Simulation summary

* ZrMnS3(100) surface [P2_1/m, #11], 13.9 Å thick: HLE17 density of states within about 0.2 eV of the Fermi energy 0.251 states/eV per atom, DOS spin polarization near E_F 36.42 %, highest spin moment of any atom 4.480 μ_B
* ZnZr6Sb2(10-10) surface [P-62m, #189], 6.6 Å thick: r2SCAN+SOC density of states within about 0.2 eV of the Fermi energy 1.337 states/eV per atom
* BiPd3(100) surface [Pmma, #51], 11.7 Å thick: PBEsol density of states within about 0.2 eV of the Fermi energy 0.468 states/eV per atom
* RhTi2C [R-3m, #166]: r²SCAN density of states within about 0.2 eV of the Fermi energy 0.606 states/eV per atom, mean carrier speed at the Fermi energy 3.416 10⁵ m/s
* CuBaSi(100) surface [P4/nmm, #129], 6.2 Å thick: PBEsol density of states within about 0.2 eV of the Fermi energy 0.604 states/eV per atom
* MgRh4Ge6 [I-42m], (001) surface, 9.0 Å film: optPBE-vdW density of states within about 0.2 eV of the Fermi energy 0.432 states/eV per atom
* Fe3Ga2 [R-3m]: HSE12 density of states within about 0.2 eV of the Fermi energy 0.193 states/eV per atom, DOS spin polarization near E_F -13.38 %, highest spin moment of any atom 2.979 μ_B
* AuPt3(110) surface [P4/mmm, #123], 5.9 Å thick: vdW-DF3-opt1 density of states within about 0.2 eV of the Fermi energy 1.493 states/eV per atom